Ba2O6SrU (Fm-3m), carriers: electrons
functional: HSE06 hybrid DFT
remark: or more
HSE06 conduction-band effective mass in the light-mass direction neglecting spin–orbit interaction: 50 mₑ
m_e* (HSE06 w/o SOC, heaviest direction): 50 mₑ